PBE gives copper replacing palladium in PtPdSi (I-4m2) (1 out of 8) (remark: doubtful: it includes the strain energy of another functional's geometry) a substitutional energy of 1.06 eV.
optB88-vdW predicts that the (10-10) surface of In5GaN6 (P31m) (5.2 Å film) has an E_vac − E_CBM of 5.06 eV.
rev-vdW-DF2 gives a neutral tungsten-on-selenium antisite defect (site 1 of 4) in TaW2MoSe8 (Pmm2) (24-atom simulation cell, with respect to the elemental phases) a formation enthalpy of 4.26 eV.
PBEsol gives InAlS3 (R3c) a compression modulus of 88 GPa.
WC predicts that the (0001) surface of β-Ge3N4 (P63/m) (6.2 Å film) (remark: doubtful: it includes the strain energy of another functional's geometry) has a surface energy σ of 1.96 J/m2.
PBEsol predicts that TaNbN2 (P-6) has an a of 5.186 Å and a c-axis lattice parameter of 5.792 Å.
PBE predicts that the (010) surface of KYC4 (C2/m) (5.8 Å film) has an ionisation energy of 5.46 eV.
PBE gives Fe2Ni (P-3m1) a cell volume per atom of 11.6 Å^3/atom.
PBE predicts that a neutral carbon-site vacancy (next to 4 Ta) in TaSiC2 (P3m1) (32 atoms/cell) has a DOS near E_F (about ±0.4 eV) of 0.262 states/eV per atom.
PBEsol predicts that MgZnSi2N4 (Pc) has an excess enthalpy over a mechanical mixture of Pna21 MgSiN2 and Pna21 ZnSiN2 of -3.156 meV/atom.
LDA gives a (10-10)-oriented wurtzite GaAs surface (P63mc) (13.9 Å thick layer) an ionisation energy of 4.92 eV. Measurements on GaAs (F-43m) find an ionisation energy of 5.5 eV (photoemission threshold).
PBEsol gives SnGeSeTe (Amm2) a cell volume per atom of 26.4 Å^3/atom.